First-principles data

1. sapphire (Al₂O₃), cadmium dopant on an aluminum site (CdAl), charge +1, spin 1, about C3 symmetry, nucleus: O with 4 Al at 1.85 to 2.00 Å, 3.81 Å from the atom with the most spin, mean of 3 alike: r2SCAN on HSE06 geometries ¹⁷O quadrupolar coupling constant CQ 2.09 MHz, integrated spin magnetization in the atom's Voronoi volume 0.039 electrons